Computed values

ordered In0.75Ga0.25P (P-43m, No. 215) by DFT-PBEsol => shear modulus (Hill average) 36.11 GPa, Young's modulus (Hill average) 92.63 GPa, energy of mixing from InP and GaP in the F-43m structure 15.68 meV/atom, Poisson's ratio (Hill average) 0.283, Vickers hardness (empirical estimate) 5.452 GPa, longitudinal speed of sound in a polycrystal 5.054 km/s
CdHg3S4 (P-43m) by DFT-PBEsol (remark: doubtful) => shear modulus (Hill average) 13.87 GPa, Young's modulus (Hill average) 38.67 GPa, Poisson's ratio (Hill average) 0.394, longitudinal speed of sound in a polycrystal 3.387 km/s, transverse speed of sound in a polycrystal 1.418 km/s, elastic Debye temperature 162.6 K
vanadium dioxide (VO2), (100)-oriented film, thickness t ≈ 11 Å by DFT (r2SCAN) => density of states within about 0.2 eV of the Fermi level 0.618 states/eV per atom
ordered Cd0.5Hg0.5Se0.5Te0.5 (P3m1, No. 156), (11-20)-oriented surface, 4.4-Å-thick slab by DFT-PBEsol => electron affinity 3.3 eV
Na2Ti2Sb2O (I4/mmm), neutral Na vacancy, 35-atom cell by r²SCAN+rVV10 (remark: doubtful: the average over energy may be far from the value at the Fermi level itself, and can even change the other way) => density of states within about 0.4 eV of the Fermi level 0.456 states/eV per atom
Al1 In1 N6 Sc4 (C2/m, No. 12), (010)-oriented surface, 14.1-Å-thick slab by DFT-PBEsol => calculated smallest direct gap 0.507 eV
Nb1 S4 Sc1 (P2/m, No. 10), isolated sheet, 3-layer stack by DFT (LDA) => density of states within about 0.2 eV of the Fermi level 0.130 states/eV per atom
B1 Ga1 P2 (R3m, No. 160), Sn_P (next to 3 B and 1 Ga), biaxially strained by +1.6% in the (0001) plane ({111} in cubic notation), substituted fraction 1/14 by DFT (LDA) => calculated widest gap near the Fermi level 0.581 eV, calculated gap between filled and empty levels 0.000 eV
Fe2 Mg1 O3, (001)-oriented film, thickness ~13 Å, Mn replacing the outermost Fe atoms by PBE+D2 => net moment 0.8 μB per atom
silicon (Si), P_Si, substitution level 1/54 by DFT-PBE (remark: doubtful) => substitution energy 0.2 eV
ordered Cd0.5Zn0.5Te (P3m1, No. 156), (11-20)-oriented surface, 11.0-Å-thick slab by PBE0@PBE => ionization potential 6.1 eV
Au1 Co1 Zr4 (I422, No. 97), Co_Au×, 24-atom supercell, referenced to the pure elements by DFT-PBE => defect formation energy 0.2 eV